r2SCAN+rVV10 gives B on Se's site in rhombohedral Bi2Se3 (space group R-3m) (on the 3a site with 6 Bi neighbours at a mean 3.07 Å) (remark: this charge state isn't settled) a minimum B–Se interatomic distance in charge state +5 of 2.09 Å, an off-center displacement of B (charge state +5) of 4.28 Å, a minimum B–Se interatomic distance in charge state +3 of 2.08 Å, an off-center displacement of B (charge state +3) of 4.23 Å, a minimum B–Bi interatomic distance in charge state -3 of 2.65 Å and an off-center displacement of B (charge state -3) of 0.00 Å.